Calculated properties

We ran PBEsol ΔSCF on r2SCAN+rVV10 geometries on a surface O atom (bonded to Si, and to Mg of the adsorbate; 2.0 Å below the adsorbate-free surface's top heavy atom) beside the adsorbed product of the step O-H* + O-Mg(C5H5)* → (O)2Mg* + CpH (earlier: MgCp2 binds at O-H and loses Cp as CpH) on a-SiO2 functionalized with OH at 4.1 groups/nm² (at a coverage of 0.69/nm²) (remark: its lab check passed, but had no case like this; one small patch, and a learned potential made the glass; the surface is metastable, as it has a lower form; the product may have lower forms) and found that its BE(O 1s) relative to E_vac of the surface prior to adsorption (single-line experimental calibration) is 535.99 eV and its oxygen 1s core-electron binding energy shift (ΔCEBE) from the same level in the substrate is -2.17 eV.